First-principles data

compound; space group; case; theory; relative contribution of atomic layer 12 from the top (arsenic) to the ballistic conductance [%]
NbAs; I41md; freestanding 1.77 nm (001) film, asymmetric slab of 12 atomic layers, Nb-terminated top surface with an ordered F adlayer at 8.3 atoms/nm², T = 300 K, transport along the lower-conductance in-plane <100> direction, projected onto atomic spheres; r2SCAN; 14.5